DFT results

| Formula | Symmetry | System | Method | Remark | Result | measured |
|---|---|---|---|---|---|---|
| LiScTi$_{2}$O$_{6}$ | R3, no. 146 | - | HSE06 | - | unit-cell parameter a 5.127 Å; c 13.66 Å | - |
| B11 TiAg | P4/nmm, no. 129 | - | r2SCAN | - | unit-cell parameter a 2.900 Å; c 8.150 Å | a = 4.11 Å (tP4) |
| Ca4S3 | R-3m | - | r2SCAN | - | unit-cell parameter a 4.003 Å; c 39.41 Å; density 2.336 g/cc; average nearest-neighbor distance 2.835 Å; minimum interatomic distance 2.835 Å | - |
| HfZrMoIr | F$\bar{4}$3m, no. 216 | - | r2SCAN | - | unit-cell parameter a 6.563 Å | - |
| Zr5Sb3Se | P63/mcm | - | r2SCAN | - | unit-cell parameter a 8.559 Å; c 6.114 Å | - |
| Hf$_{3}$ZrS$_{5}$Te$_{3}$ | P3m1, no. 156 | Br atom occupying a Te lattice site (site 3 of 3), sublattice concentration 1/12 | r²SCAN+D3(BJ) | - | unit-cell parameter a 3.743 Å; c 25.01 Å; avg. dopant–NN distance (3 neighbors) 2.793 Å; ΔV/V (per-atom volumes) -0.597 % | - |
| ordered Sn$_{0.2}$Ge$_{0.6}$Si$_{0.2}$ | Cm, no. 8 | - | r2SCAN | doubtful: a label or description may not fit the structure that was computed | unit-cell parameter a 7.106 Å; lattice parameter b 4.107 Å; c 16.96 Å | - |
| Ca2AuGe2 | C2/m | - | r2SCAN | - | unit-cell parameter a 10.70 Å; lattice parameter b 4.470 Å; c 10.73 Å | - |
| NbCo$_{5}$PtAl | Amm2, no. 38 | - | r2SCAN | - | unit-cell parameter a 4.163 Å; lattice parameter b 5.514 Å; c 8.706 Å; density 10.13 g/cc; average nearest-neighbor distance 2.465 Å; average nearest-neighbor distance around Nb (CN = 12) 2.636 Å | - |
| CTGS (Ca$_{3}$Ga$_{3}$Si$_{2}$TaO$_{14}$) | - | S atom occupying an O lattice site (next to 1 Ga and 1 Ta), sublattice concentration 1/28 | r2SCAN | - | unit-cell parameter a 8.173 Å; c 5.042 Å; avg. dopant–NN distance (2 neighbors) 2.338 Å; ΔV/V (per-atom volumes) 3.315 % | - |
| Y6TaO12 | R-3 | S substituting for O (next to 4 Y), 8.33% S | r2SCAN | - | unit-cell parameter a 9.910 Å; c 9.363 Å; ΔV/V (per-atom volumes) 5.078 % | - |
| SrAlNbO$_{5}$ | C2/c, no. 15 | Sn atom occupying an Al lattice site, sublattice concentration 1/4 | r2SCAN | - | unit-cell parameter a 6.947 Å; lattice parameter b 9.251 Å; c 7.535 Å; avg. dopant–NN distance (4 neighbors) 2.024 Å; ΔV/V (per-atom volumes) 3.555 % | - |
| Sr$_{2}$PdCu$_{4}$Sb$_{3}$ | C222, no. 21 | Bi atom occupying a Sb lattice site (4-fold site), sublattice concentration 1/9 | r2SCAN | - | unit-cell parameter a 6.250 Å; lattice parameter b 6.276 Å; c 10.79 Å; avg. dopant–NN distance (4 neighbors) 2.678 Å; ΔV/V (per-atom volumes) 0.755 % | - |
| ScIrNiIn | F$\bar{4}$3m, no. 216 | - | r2SCAN | - | unit-cell parameter a 6.362 Å | - |
| ordered ZnS$_{0.25}$Te$_{0.75}$ | P1, no. 1 | - | r2SCAN | - | unit-cell parameter a 4.206 Å; lattice parameter b 7.260 Å; c 7.267 Å | - |
| Pt$_{3}$Au | Pm$\bar{3}$m, no. 221 | Fe atom occupying an Au lattice site, sublattice concentration 1/8 | r2SCAN | - | unit-cell parameter a 3.973 Å; avg. dopant–NN distance (12 neighbors) 2.755 Å; ΔV/V (per-atom volumes) -0.913 % | - |